Calculated properties

Formula; Symmetry; Case; Theory; Remark; Result
RuO4 on Ru/Si-terminated RuSi(110) (CsCl type) with 6.2 Cl/nm² precoverage; -; slab area 0.97 × 10⁻¹⁴ cm² per cell; rev-vdW-DF2; "this method missed its lab check on clean surfaces; the surface itself rearranges; the layer rearranges into a higher form than its reference, and a lower one may exist; the search may have missed a lower arrangement of the layer"; "adsorption energy E_ads (negative = bound) -3.91 eV; shift in adsorption energy vs. the clean surface (positive if weaker) 0.83 eV"
inward diffusion of N at the Mo(111) surface; -; the most weakly bound atom of an adsorbed layer of 9.7 N atoms/nm² (5 per cell), with the others left on the surface, from its most stable site on the surface to that up to 2.15 Å deep; rev-vdW-DF2; "not checked against measurements; the layer reconstructs the surface, and other reconstructions may be lower; a whole plane shifted sideways, so it may depend on the slab's size; the saddle leads to a state with another adatom moved"; energy barrier for the entire pathway, neglecting zero-point vibrational energy 2.04 eV
bare Pd(111); -; "C atom (bonded to 3 H and N; one of 8 alike) of intact adsorbed Hf(NMe2)4, coverage 0.95 per nm²"; PBEsol ΔSCF on r2SCAN+rVV10 geometries; its lab check passed, but had no case like this; C 1s BE (vs. EF, one-point calibration to experiment) 284.73 eV
hexafluorobutadiene adsorbed on bare GaN(10-10); -; coverage 1.01 per nm², intact; ωB97M-V//r2SCAN+rVV10; not checked against measurements; adsorption energy (negative if bound) -3.76 eV
2H-tungsten(IV) selenide; -; rhenium-for-tungsten substitution adjacent to a selenium monovacancy, 2H polytype, at the measured lattice, charge -1, atom: Se with 1 Re at 2.47 Å and 2 W at 2.49 Å, 2.5 Å from the defect; r²SCAN; -; "QTAIM atomic charge of Se in the ground state -0.50 e; Δq_Bader(Se) relative to the pristine bulk 0.04 e"
baddeleyite (zirconium oxide); -; yttrium-for-zirconium substitution adjacent to an interstitial hydrogen atom, charge 0, atom: Zr with 7 O at 2.09 to 2.20 Å and 1 H at 2.36 Å, 2.4 Å from the defect; r²SCAN; -; "QTAIM atomic charge of Zr in the ground state 2.65 e; Δq_Bader(Zr) relative to the pristine bulk -0.01 e"
amorphous InGaZnO4 cooled from the melt at 3 K/ps; -; "Ga atom (bonded to 4 O; to 5 O without the defect; 2.05 Å from the defect) at an O vacancy with one H 2.4 Å away (charge -1; as H on metal; the missing O was bonded to 2 Ga and 1 Zn; the metals nearest to the vacant site are Zn at 1.4 Å, Ga at 1.4 Å, Ga at 2.0 Å, Zn at 3.4 Å and Zn at 3.7 Å)"; r²SCAN; "not checked against measurements; a learned potential made the glass; it may ionize in a larger cell; metals trap two of the electrons, and in HSE06 such forms are almost never as stable as charge +1; without the cell's charged background, about 0.2 eV higher per unit of positive charge; with the core hole its sign may differ"; "initial-state Ga 1s binding energy relative to the average for gallium in the defect-free film 0.45 eV; initial-state ΔBE(Ga 1s) vs. the same atom without the defect 0.51 eV"
4H-SiC:Mg (P63mc, [Mg] = 3.0×10²¹ cm⁻³, 6.25% of C sites); -; periodic array of neutral dopants, site beside 4 Si (quasi-cubic), at the undoped r2SCAN lattice, site symmetry 1, no spin-orbit coupling; TASK on r2SCAN geometries; "not checked against measurements; the structure may be peculiar to so small a cell; another form is close in energy, and other methods may prefer it"; "calculated first moment of the second-lowest in-gap impurity band, measured from the VBM 2.48 eV; calculated bottom of impurity band 2 in the band gap, counted from lowest, above the valence-band edge 2.25 eV; calculated second-lowest in-gap impurity-band top, E − E_VBM 2.66 eV; filling fraction of the second-lowest in-gap impurity band 100 %; Mg projection of the second impurity band up from the bottom of the gap 5 %; localization on the atoms neighbouring Mg of the second-lowest in-gap impurity band 43 %"
wurtzite-type Ga0.67Sc0.33N(0001) capacitor with Rh-terminated RhAl(001) electrodes at zero bias; -; abrupt-interface single-domain slab with 8 cation planes, minority cations forming ordered zigzag chains, film lattice imposed in plane on CsCl-type RhAl; HSE06 band edges on the r2SCAN+rVV10 line-up; this method missed its lab check; "n-type Schottky barrier with polarisation pointing away from the interface 2.58 eV; EC − EF at the interface that the polarisation points towards 2.08 eV; Φp (P pointing away from the interface) 1.72 eV; p-type Schottky barrier with polarisation pointing towards the interface 2.22 eV"
TiAlN2; I4_1/amd; migration of the magnesium interstitial, ordered phase of the alloy; RPBE on r2SCAN geometries; "not checked against measurements; a lower, disordered structure isn't counted"; "Em along [001] 1.53 eV; 3D migration barrier 1.53 eV; dissolution energy of Mg at the rate-limiting saddle point (reference: bulk magnesium) 9.46 eV; energy cost of the true interstitial over the most stable form, where it replaces a host atom on its site 1.24 eV; direct interstitial hopping barrier (no intermediate substitutional configuration) 0.29 eV"
4H-SiC; P63mc; Be on Si's site, 4H polytype, charge -1, spin 1/2, on the hexagonal site of Si, about Cs symmetry, nucleus: C with 1 Be at 1.83 Å and 3 Si at 1.85 to 1.86 Å, 3.21 Å from the atom with the most spin, mean of 2 alike; PBEsol on HSE06 geometries; -; "isotropic ¹³C hyperfine coupling constant 6.97 MHz; dipolar part of the ¹³C hyperfine interaction, (A∥ − A_iso)/2 5.40 MHz; Voronoi spin population of the atom 0.050 electrons"
sinoite (disilicon dinitride oxide); -; fluorine-for-oxygen substitution, net spin moment: 1 μB for charge 0, 0 μB for charge -1, metastable defect configuration for charge -1; HISS; "one charge is never the lowest (negative U); such values missed their lab check"; "structural relaxation energy of the q = 0 state from the atomic positions of the q = -1 state 1.50 eV; HR factor, q = 0, starting at the q = -1 geometry 34; effective phonon energy at charge 0, 0/-1 configuration coordinate 40 meV; structural relaxation energy of the q = -1 state from the atomic positions of the q = 0 state 1.52 eV; HR factor, q = -1, starting at the q = 0 geometry 33; effective phonon energy at charge -1, 0/-1 configuration coordinate 41 meV"
α-cristobalite SiO2(101) with 4.9 single silanols per nm²; -; reaction O-H* + Co(acac)3 → O-Co(acac)2* + Hacac (first ligand exchange), 1.63 nm² cell; RPBE//r2SCAN+rVV10; not checked against measurements; "E_ads before reaction (negative = bound) 0.33 eV; energy of reaction between isolated reactants and isolated products 1.00 eV; reaction energy from separated reactants to adsorbed products, before desorption 1.06 eV; desorption energy E_des (gaseous product) -0.06 eV"
bare CoSi2(111), ending in a Si-Co-Si trilayer; -; I atom (bonded to Co and Si of the surface) of reacted TiI4 (split into I3Ti (on Co and Si) and I (on Co and Si)), coverage 0.91 per nm²; RPBE ΔSCF on r2SCAN+rVV10 geometries; "its lab check passed, but had no case like this; other products may be lower"; I 3d5/2 BE (vs. EF, one-point calibration to experiment) 619.53 eV
monoclinic hafnium dioxide; -; strontium-for-hafnium substitution adjacent to an oxygen monovacancy, 3-fold Hf-coordinated O site, mean distance 2.08 Å, total magnetic moment 1 μB for q = +1 and 0 μB for q = 0; r²SCAN; "one charge is never the lowest (negative U); one charge would lose its carrier to a band; such energies were too low in their lab check"; vertical PL energy, conduction band electron captured by the defect at q = +1 3.64 eV
wurtzite ZnO(0001) slab between two RuAl(110) contacts held at equal potential; -; 8 cation planes in the film, lattice mismatch taken up by straining the CsCl-type RuAl, sharp-interface monodomain model; LDA on r2SCAN+rVV10 geometries; "not checked against measurements; the electrode is strained by up to 6.2%; an electrode reconstructed; carriers spilled into the film in r2SCAN+rVV10, so barriers and fields reflect a pinned band edge, not the interface"; out-of-plane E-field in the film (negative if depolarizing) 5.5 MV/cm
bare InP(110) surface; -; Cl atom (bonded to Si, and to In of the surface) of intact adsorbed SiMe3Cl, areal coverage of 0.68 per square nanometer; PBEsol ΔSCF on r2SCAN+rVV10 geometries; not checked against measurements; Cl 2p3/2 XPS chemical shift from Cl bound to Si in gas-phase chlorotrimethylsilane (TMSCl) -0.49 eV
CH2OH* dissociation to CH2* + OH* on Ni2Al3(10-11)-Al; -; -; optB88-vdW//rev-vdW-DF2; the same calculation in rev-vdW-DF2 missed its lab check; activation energy (Ea) relative to the adsorbed reactant state 0.52 eV
adsorbed SiH3CH3 on tetragonal MoSi2(112) (Si termination, 16.9 F/nm² preadsorbed); -; slab area 1.24 × 10⁻¹⁴ cm² per cell; rev-vdW-DF2; "the surface itself rearranges; the layer has a lower arrangement that the search missed; may include a further rebuilding of the surface"; "C-H bond length of the adsorbed species 1.10 Å; C-Si bond length of the adsorbed species 1.88 Å; Si-H bond length of the adsorbed species 1.49 Å"
*CH3CHCH2 → *CH3CHCH + *H on the Si/Ti-terminated Ti5Si3(0001) facet; -; -; harmonic transition-state theory on RPBE//rev-vdW-DF2; the program warned about an electronic state; "base-10 logarithm of the forward reaction rate constant in s⁻¹ at 200 °C 5.2; base-10 logarithm of the forward reaction rate constant in s⁻¹ at 300 °C 6.6; base-10 logarithm of the forward reaction rate constant in s⁻¹ at 400 °C 7.5; lg(k_rev/s⁻¹) at 300 °C, site-normalised, unit coverages -2.2; log10 of the reactive sticking coefficient at 300 °C -3.6"
amorphous Y2Si2O7; -; one Ne atom, at one cell's bottleneck, in a ring of 2 Y, 2 Si and 4 O atoms, centred 1.51 Å from the nearest atom of the undisturbed glass, closest contact Ne to O 2.22 Å, at the transition state; r2SCAN+rVV10; "a learned potential made the glass; bonds of the glass change"; "QTAIM charge of Ne -0.06 e; maximum displacement magnitude among the glass matrix atoms 0.73 Å; glass-network distortion energy ΔE_dist 0.90 eV"
5-layer MoSe2 film, AbA–CaC–BcB–CaC–AbA stacked from the bottom; -; stacking written from the bottom layer up, anion sites capitalized; rev-vdW-DF2 with spin-orbit coupling; not checked against measurements; "E_CBM at wave vector 0.56 × ΓK w.r.t. the vacuum above the top surface -4.386 eV; projected weight of the lowest-energy conduction band state on layer 1 from the bottom 6 %; projected weight of the lowest-energy conduction band state on layer 2 from the bottom 23 %; projected weight of the lowest-energy conduction band state on layer 3 from the bottom 42 %; projected weight of the lowest-energy conduction band state on layer 4 from the bottom 23 %; projected weight of the lowest-energy conduction band state on layer 5 from the bottom 6 %"
Pca2₁ Hf0.5Zr0.5O2 with 3.12% Mg on cation sites, compensated by vacancies on 1.56% of O sites; -; epitaxial constraint: polar phase (001), biaxial strain +1%, orientation of lowest energy for this phase, 1 SQS, Zr16Hf15MgO63; PBEsol; not checked against measurements; ΔE vs. polar Pca21 film -5.3 meV per formula unit
interstitial H in the subsurface of Al-terminated θ-CuAl2(001); -; 1.4 H atoms/nm², lowest-energy site within 2.15 Å below the surface; RPBE on rescaled rev-vdW-DF2 geometries; the same calculation in rev-vdW-DF2 missed its lab check on pure metals; "dissolution energy of hydrogen (reference: 0.5 H2 gas, negative means exothermic) 0.59 eV; relative energy vs. surface H 0.56 eV"
amorphous In-Ga-Zn oxide (In:Ga:Zn = 1:2:1); -; "O atom (bonded to 1 Ga and 2 Zn; 2.53 Å from the defect) at interstitial H (charge -1; as H on metal; nearest metals Ga at 1.6 Å, Ga at 1.8 Å, Ga at 2.8 Å, In at 3.0 Å and Ga at 3.2 Å)"; r²SCAN; "such values missed their lab check; a learned potential made the glass; usually not the lowest form at this charge"; "¹⁷O C_Q 5.74 MHz; quadrupole asymmetry parameter η 0.37"
first transition state in SiGe etching by aqueous HF with H3O⁺, modeled as Ge-Si bond breaking in the GeH2(SiH3)-SiH3 cluster; -; "3 further explicit waters, etchant at 1 mol/L, its parts already together, dissociative path; at this point: Ge-Si breaks and 2 H transfers"; B3LYP-D4/C-PCM; -; "distance between the central Ge and the leaving Si 2.663 Å; imag. freq. (abs. value) 1077 cm-1"
dinickel silicide; Pnma; random substitution of silicon by nickel, starting from ferromagnetic order, with defects on 19% of silicon positions, or 6.2 out of 100 sites in the crystal; PBEsol; -; "r.m.s. atomic displacement √⟨u²⟩ relative to the lattice sites 0.16 Å; max. principal strain vs. ideal crystal of equal volume, any cell, ±2 % points 1.9 %"
interstitial H atom near the interface of Al2SiO5 with GaN(0001); -; 1.8 Å into the GaN from interface 1, the Ga face, (0001), of GaN against Al2SiO5, bonded to 1 N at charge +1, bonded to 1 Ga at charge -1, Fermi level at the VBM of GaN, against H2 molecules; r²SCAN; "one site in one model; the H stays a proton, with its electrons on the stack's own atoms; not checked against measurements"; formation energy of the 0 charge state 1.99 eV
dicobalt hexacarbonyl tert-butylacetylene adsorbed on fluorinated rutile SnO2(110), with 4.7 terminal F and 4.7 bridging F per nm²; -; coverage 0.78 per nm², intact; RPBE-D3//r2SCAN+rVV10; "not checked against measurements; the gap nearly closes, so it's sensitive to the cell and method; depends on the slab's thickness"; adsorption energy (negative if bound) -1.26 eV
formation of Al(CH3)2* and Cl* from Al(CH3)2Cl* on the Al/Ni-terminated NiAl(110) slab with Al preadsorbed at an areal density of 12.8 nm⁻²; -; slab area 0.94 × 10⁻¹⁴ cm² per cell; optB88-vdW//rev-vdW-DF2; "the same calculation in rev-vdW-DF2 missed its lab check on clean surfaces' barriers; an adsorbed state may be short-lived; the surface itself rearranges; further bonds break past the saddle"; ETS − E(separately adsorbed products) 0.15 eV
hydroxylated MgO (111) at a bridging-OH coverage of 13.1 per square nanometre; -; etch step *Mg + *OH + HF(g) + H2O(g) → *Mg-F + H2O(g) + H2O(g) (HF turning OH into H2O, with H2O as the proton's relay), simulation box with 0.91 nm² in-plane area; r2SCAN+rVV10; -; "zero-point energy correction to the co-adsorption energy of the two reactant molecules 0.17 eV; zero-point energy correction to the reaction energy from separated reactants to separated products 0.02 eV"
Si(111) with one chemisorbed chlorine atom on every atop site; -; recoil ejection of Si from the surface, 0 K, 1.15 nm² cell, Si kicked outward along the normal, 4 Si-Si bonds to the surface, 2.83 Å below the topmost atom; r2SCAN molecular dynamics; "this method missed its lab check on differences between elements' cohesive energies; it passes close to another atom"; "recoil energy at the ejection threshold 13.6 eV; threshold recoil energy as a multiple of the removal energy without relaxation 1.52"